Computed values

perovskite BaTiO3 with 1 In for Ti and 1 F for O in 8 formula units, lowest arrangement found, stress-free, space group P1, pseudocubic axes a ≤ b ≤ c by DFT (LDA) (remark: not checked against measurements) → lattice parameter a 3.964 Å, lattice constant b 3.983 Å, c-axis lattice constant 4.002 Å, V per formula unit 63.19 Å3, average M–X–M angle between connected octahedra 173.8 degrees, maximum deviation of the cell angles from 90° 0.1 degrees
Sc-substituted polar orthorhombic ZrO2 with Sc on 12.5% of cation sites and 3.12% of the O sites vacant to compensate it, (111) thin film under 0% biaxial strain, one quasirandom Zr28Sc4O62 supercell by DFT-r2SCAN (remark: not checked against measurements; the polar phase is strongly distorted) → lattice parameter a 5.249 Å, b 5.075 Å, c-axis lattice parameter 5.120 Å
GaN in the flat-layer P6_3/mmc-type hexagonal structure (planarity imposed), with Ca on 16.7% and Hf on 16.7% of cation sites, wz (0001) in-plane lattice, ε∥ = 0%, 1 SQS, Ga32Ca8Hf8N48 by DFT-PBEsol (remark: not checked against measurements) → lattice parameter a 3.349 Å, c-axis lattice parameter 4.997 Å
Mn-doped rocksalt ZnO with 4.17% of the cation sites substituted, fully relaxed, single Zn46Mn2O48 SQS by DFT-r2SCAN (remark: not checked against measurements) → lattice parameter a 4.274 Å
Ca-doped wurtzite ZnO with Ca on 25% of cation sites, (0001) thin film under +3% biaxial strain, one quasirandom Zn36Ca12O48 supercell by r2SCAN+rVV10 (remark: not checked against measurements) → lattice parameter a 3.472 Å, c-axis lattice parameter 4.972 Å
AlN in the flat-layer P6_3/mmc-type hexagonal structure (planarity imposed), with Ca on 8.33% and Zr on 8.33% of cation sites, wz (0001) in-plane lattice, ε∥ = +1%, 1 SQS, Al40Ca4Zr4N48 by r2SCAN+rVV10 (remark: not checked against measurements) → lattice parameter a 3.239 Å, c-axis lattice parameter 4.503 Å
AlN in the flat-layer P6_3/mmc-type hexagonal structure (planarity imposed), with Mg on 8.33% and Sn on 8.33% of cation sites, fully relaxed, single Al40Mg4Sn4N48 SQS by DFT (LDA) (remark: not checked against measurements) → lattice parameter a 3.325 Å, c-axis lattice parameter 4.211 Å
Hf-doped layered hexagonal AlN with charge-compensating cation vacancies (Hf on 6.25%, vacancies on 2.08% of cation sites), layers held flat, wz (0001) in-plane lattice, ε∥ = 0%, 1 SQS, Al44Hf3N48 by r2SCAN+rVV10 (remark: not checked against measurements) → lattice parameter a 3.138 Å, c-axis lattice parameter 4.486 Å
ZnO (P6_3mc), B4 phase, under constant hydrostatic compression at 4 GPa by DFT-r2SCAN → lattice parameter a 3.213 Å, c-axis lattice parameter 5.172 Å
perovskite SrZrO3 with 1 N for O and 1 F for O in 8 formula units, lowest arrangement found, stress-free, space group P1, pseudocubic axes a ≤ b ≤ c by DFT-PBEsol (remark: not checked against measurements) → lattice parameter a 4.078 Å, lattice constant b 4.087 Å, c-axis lattice constant 4.128 Å, V per formula unit 68.79 Å3, average M–X–M angle between connected octahedra 154.7 degrees, maximum deviation of the cell angles from 90° 0.6 degrees
GaN, layered hexagonal, buckling suppressed by constraint, In dopant on 16.7% of cation sites, wz (0001) in-plane lattice, ε∥ = -1%, 1 SQS, Ga40In8N48 by DFT-PBEsol (remark: not checked against measurements) → lattice parameter a 3.208 Å, c-axis lattice parameter 5.359 Å
AlN in the flat-layer P6_3/mmc-type hexagonal structure (planarity imposed), with Ca on 8.33% and Hf on 8.33% of cation sites, wz (0001) in-plane lattice, ε∥ = -2%, 1 SQS, Al40Ca4Hf4N48 by DFT-PBEsol (remark: not checked against measurements) → lattice parameter a 3.146 Å, c-axis lattice parameter 4.657 Å